Simulation summary

At the PET-OMat-S (machine-learned potential) level, Y3In4N7 [C2/m] shows a volume of 14 Å³ per atom.
According to MACE-MPA-0 (machine-learned potential), NbTaLi<sub>2</sub>O<sub>6</sub> [R-3, no. 148] (remark: without LO-TO splitting) has a top optical phonon of 883 cm⁻¹.
At the rev-vdW-DF2 level, GeBi<sub>4</sub>Te<sub>7</sub> [P-3m1, no. 164] (uniaxial strain ε = -0.5% along [0001]) shows a lattice constant a of 4.391 Å, a lattice constant c of 23.93 Å, a density of 7.487 g/cm³, a mean distance to the nearest neighbour of 3.076 Å, a shortest distance from Ge to its first shell of neighbours of 3.019 Å and a longest distance from Ge to its first shell of neighbours of 3.019 Å. In experiments on unstrained GeBi4Te7 (hexagonal, P-3m1), the density is 7.61 g/cm³. In experiments on unstrained GeBi4Te7 (trigonal, P-3m1), a = 4.348 Å.
At the GW (G0W0@PBE) level, Hf<sub>2</sub>SrBaO<sub>6</sub> [P4/mmm, no. 123] (under biaxial strain of +2% in the (001) plane) shows a theoretical smallest direct gap of 5.256 eV.
At the MEAM (force field) level, Ni<sub>2</sub>FeMn [Pmmm, no. 47] (+2% biaxial strain parallel to (100), zero out-of-plane strain) shows an energy relative to the unstrained cell of 10.97 meV/atom and a mean in-plane stress, positive in tension of 7.197 GPa.
According to DFT-PBEsol, a freestanding sheet of Sn<sub>2</sub>ZrSSe<sub>5</sub> (fixed TiSn<sub>2</sub>SSe<sub>5</sub> cell) (remark: doubtful: the gap is so narrow that the bands may be crossed or inverted) has a theoretical band gap of 0.0 eV.
At the DFT-PBEsol level, Cr<sub>2</sub>Ta [Fd-3m, no. 227] shows a density of states within about 0.2 eV of the Fermi level of 0.962 states/eV per atom.
According to MACE-MPA-0 (machine-learned potential), a freestanding sheet of IrO<sub>2</sub> has a lowest optical phonon at the zone centre (negative if imaginary) of 385.7 cm⁻¹.
At the DFT-PBEsol level, MoSeO<sub>4</sub> [P2/m, no. 10] shows a density of states within about 0.4 eV of the Fermi level of 0.401 states/eV per atom and a largest spin moment on one atom of 0.955 μB.
At the DFT-PBEsol level, GaCdMg [I-4m2, no. 119] (fixed MgCdSi cell) shows a mean distance to the nearest neighbour of 2.782 Å and a mean distance from the Ga site to its 6 nearest neighbours of 2.784 Å.
At the MS2 level, Hf<sub>8</sub>C<sub>3</sub>N<sub>3</sub> [C2/m, no. 12] (C2/m configuration, 33% heteroatomic pairs) shows a theoretical band gap of 0.0 eV.
According to DFT-PBE, InSbNAs [P3m1, no. 156] has an elastic constant C44 of 22.29 GPa, a Poisson's ratio (Hill average) of 0.363, a longitudinal speed of sound in a polycrystal of 3.941 km/s, a transverse speed of sound in a polycrystal of 1.826 km/s and an elastic Debye temperature of 212.8 K.